rev-vdW-DF2 run on tetragonal MoSi2(110) (Mo/Si-terminated) with O in a subsurface interstitial site, 1.9 O/nm², most stable site at depth ≤ 2.15 Å (remark: this method missed its lab check on pure metals; a host atom moved far off its site) finished: energy of absorption of oxygen with respect to gaseous H2O minus H2 (negative when exothermic) = 1.11 eV, energy referenced to oxygen adsorbed on the surface = 2.15 eV
RPBE on rescaled rev-vdW-DF2 geometries run on subsurface interstitial B under the TiN(100) surface, 1.4 B atoms/nm², most stable site up to 2.15 Å deep (remark: the same calculation in rev-vdW-DF2 missed its lab check on pure metals) finished: reaction energy ΔE for BH3(g) → absorbed B + 3/2 H2(g) (ΔE < 0 exothermic) = 3.02 eV, energy referenced to boron adsorbed on the surface = 2.08 eV
rev-vdW-DF2 run on atomic sulfur occupying a subsurface interstice of aluminum/cobalt-terminated CoAl(110), 1.5 S/nm², most stable site at a depth of 2.15–4.3 Å (remark: this method missed its lab check on pure metals; magnetic, but relaxed without spin; metastable, as a structure with a displaced host atom lies lower) finished: energy of absorption of sulfur with respect to gaseous H2S minus H2 (negative when exothermic) = 4.27 eV, energy referenced to sulfur adsorbed on the surface = 6.38 eV
RPBE on rescaled rev-vdW-DF2 geometries run on atomic sulfur occupying a subsurface interstice of cobalt/silicon-terminated CoSi2(110), 1.2 S/nm², most stable site at depth ≤ 2.15 Å (remark: the same calculation in rev-vdW-DF2 missed its lab check on pure metals; metastable, as a structure with a displaced host atom lies over 1 eV lower) finished: energy of absorption of sulfur with respect to gaseous H2S minus H2 (negative when exothermic) = 3.42 eV, energy referenced to sulfur adsorbed on the surface = 4.28 eV
BEEF-vdW on rescaled rev-vdW-DF2 geometries run on Ti(0001) with subsurface interstitial F, 1.9 F/nm², most stable site at a depth of 2.15–4.3 Å (remark: the same calculation in rev-vdW-DF2 missed its lab check on pure metals; magnetic, but relaxed without spin) finished: absorption energy E_abs of F referenced to HF(g) − 1/2 H2(g) (negative when exothermic) = -1.00 eV, energy referenced to fluorine adsorbed on the surface = 1.88 eV
RPBE on rescaled rev-vdW-DF2 geometries run on Ru(10-11) with subsurface interstitial O, 1.5 O/nm², most stable site at depth ≤ 2.15 Å (remark: the same calculation in rev-vdW-DF2 missed its lab check on pure metals) finished: energy of absorption of oxygen with respect to gaseous H2O minus H2 (negative when exothermic) = 2.93 eV, energy referenced to oxygen adsorbed on the surface = 3.22 eV
RPBE on rescaled rev-vdW-DF2 geometries run on S absorbed interstitially beneath the Si/Ti mixed-terminated (131) surface of C54-type TiSi2, lattice labelled with a < b < c, θ = 1.4 S atoms nm⁻², preferred site 2.15–4.3 Å deep (remark: the same calculation in rev-vdW-DF2 missed its lab check on pure metals; a host atom moved far off its site; metastable, as a structure with a displaced host atom lies over 1 eV lower) finished: energy of absorption of sulfur with respect to gaseous H2S minus H2 (negative when exothermic) = 3.05 eV, energy referenced to sulfur adsorbed on the surface = 4.95 eV
r2SCAN+rVV10 on rescaled rev-vdW-DF2 geometries run on subsurface interstitial Cl under the Si-terminated TaSi2(10-12) surface, 1.0 Cl atoms/nm², most stable site up to 2.15 Å deep (remark: the same calculation in rev-vdW-DF2 missed its lab check on pure metals; a host atom moved far off its site; metastable, as a structure with a displaced host atom lies over 1 eV lower) finished: absorption energy E_abs of Cl referenced to HCl(g) − 1/2 H2(g) (negative when exothermic) = 5.73 eV
RPBE on rescaled rev-vdW-DF2 geometries run on P at a subsurface interstitial site of Si-terminated ZrSi2(021), axis convention c < a < b, Γ_P = 1.6 nm⁻², preferred site 0–2.58 Å deep (remark: the same calculation in rev-vdW-DF2 missed its lab check on pure metals; a whole plane shifted sideways, so it may depend on the slab's size; metastable, as a structure with a displaced host atom lies over 1 eV lower) finished: reaction energy ΔE for PH3(g) → absorbed P + 3/2 H2(g) (ΔE < 0 exothermic) = 2.46 eV, energy referenced to phosphorus adsorbed on the surface = 3.57 eV
r2SCAN+rVV10 on rescaled rev-vdW-DF2 geometries run on atomic oxygen occupying a subsurface interstice of the stepped Rh(211) facet, 1.4 O/nm², most stable site at a depth of 2.15–4.3 Å (remark: the same calculation in rev-vdW-DF2 missed its lab check on pure metals; the slab may have a lower magnetic state) finished: energy of absorption of oxygen with respect to gaseous H2O minus H2 (negative when exothermic) = 3.26 eV, energy referenced to oxygen adsorbed on the surface = 3.30 eV
rev-vdW-DF2 run on subsurface interstitial O under the Ir(100) surface, 1.7 O atoms/nm², most stable site up to 2.15 Å deep (remark: this method missed its lab check on pure metals; the real surface reconstructs, unlike this one) finished: energy of absorption of oxygen with respect to gaseous H2O minus H2 (negative when exothermic) = 3.64 eV, energy referenced to oxygen adsorbed on the surface = 3.25 eV
RPBE on rescaled rev-vdW-DF2 geometries run on P at a subsurface interstitial site of Si-terminated NbSi2(10-12), 1.0 P/nm², most stable site at a depth of 2.15–4.3 Å (remark: the same calculation in rev-vdW-DF2 missed its lab check on pure metals; metastable, as a structure with a displaced host atom lies over 1 eV lower) finished: reaction energy ΔE for PH3(g) → absorbed P + 3/2 H2(g) (ΔE < 0 exothermic) = 2.74 eV, energy referenced to phosphorus adsorbed on the surface = 3.84 eV